Calculated properties

TlMgSbS3 [P21/m] by r²SCAN+rVV10 -> me* along b 0.19 m_e, effective electron mass at 2° to the a direction 2.2 m_e, electron effective mass along a direction 2° from the reciprocal axis c* 5.1 m_e
Na2CrO4 [Cmcm] by r²SCAN -> electron mass parallel to the c-axis 3.3 m_e, electron effective mass along a 5.0 m_e, me* along b 5.5 m_e
chursinite (Hg₃AsO₄) by r²SCAN -> electron effective mass perpendicular to the ab plane 0.19 m_e, me* along b 0.30 m_e, electron effective mass along a 0.42 m_e
KMo2O2F9 [P2/c] by r²SCAN+rVV10 -> effective electron mass at 2° to the a direction 9.4 m_e, me* along b 30 m_e
CmCO [C2/m] by r²SCAN -> effective electron mass at 3° to the a direction 0.59 m_e, me* along b 1.4 m_e, electron effective mass along a direction 3° from the reciprocal axis c* 2.4 m_e
SnB4O7 [Pmn21] by r²SCAN -> electron effective mass along a 0.65 m_e, electron mass parallel to the c-axis 0.67 m_e, me* along b 0.74 m_e
Rb2LiAlF6 [R-3m] by r²SCAN -> me* in the ab plane 0.53 m_e, electron mass parallel to the c-axis 0.52 m_e
VO2 [C2/m] by r²SCAN+U -> me* along b 0.96 m_e, electron effective mass along a direction 9° from the reciprocal axis c* 1.0 m_e, effective electron mass at 9° to the a direction 6.9 m_e
BaSr₂GaO₄F [I4/mcm] by r²SCAN -> me* in the ab plane 0.43 m_e, electron mass parallel to the c-axis 0.40 m_e
AgBi3O6 [P2/m] by r²SCAN -> me* along b 1.2 m_e, effective electron mass at 9° to the a direction 1.5 m_e, electron effective mass along a direction 9° from the reciprocal axis c* 6.1 m_e
KZrF₅·H₂O [P2₁/c] by r²SCAN -> electron effective mass along a 8.5 m_e
NaEr(PO₄)F [C2/m] by r²SCAN -> me* at 4° from the (100) plane normal 0.48 m_e, me* along b 0.50 m_e, effective electron mass at 4° to the c direction 0.54 m_e
kanonaite (MnAlSiO₅) by r²SCAN+U -> electron mass parallel to the c-axis 1.6 m_e, me* along b 16 m_e, electron effective mass along a 17 m_e
K₂SrTiO₄ [Pmn2₁] by r²SCAN -> electron mass parallel to the c-axis 0.60 m_e, electron effective mass along a 0.65 m_e, me* along b 0.72 m_e
LiBa₄Mo₂N₇ [P2/c] by r²SCAN -> me* along b 0.90 m_e, effective electron mass at 2° to the c direction 0.93 m_e, me* at 2° from the (100) plane normal 17 m_e
C₁₄H₁₇N₃O₄ [P1̄] by r²SCAN+rVV10 -> effective mass of electrons in the [111] direction 1.3 m_e, effective electron mass at 10° to the a direction 12 m_e
HfTiIr2Sb2 [Pm] by r²SCAN -> electron effective mass along a direction 4° from the reciprocal axis c* 0.61 m_e, me* along b 0.92 m_e, effective electron mass at 4° to the a direction 0.96 m_e
Li3Ni3IO8 [R-3m] by r²SCAN+U -> me* in the ab plane 0.74 m_e, electron mass parallel to the c-axis 0.66 m_e
RbPrSe2 [R-3m] by r²SCAN+rVV10 -> me* in the ab plane 0.47 m_e, electron mass parallel to the c-axis 0.71 m_e
SrAl₂SiO₃N₂ [P2₁2₁2₁] by r²SCAN -> electron mass parallel to the c-axis 0.38 m_e, me* along b 0.41 m_e, electron effective mass along a 0.42 m_e
Cs₃CeSc₂S₆ [C2/m] by r²SCAN+rVV10 -> me* along b 0.57 m_e, me* at 6° from the (100) plane normal 0.60 m_e, effective electron mass at 6° to the c direction 0.71 m_e
Ca₃RhO₆ [R3̄] by r²SCAN -> me* in the ab plane 5.7 m_e, electron mass parallel to the c-axis 6.9 m_e
CsInMo2O8 [P-3m1] by r²SCAN -> me* in the ab plane 3.6 m_e
Rb₃Eu(BO₃)₂ [Pnnm] by r²SCAN -> electron mass parallel to the c-axis 5.8 m_e, me* along b 7.2 m_e, electron effective mass along a 12 m_e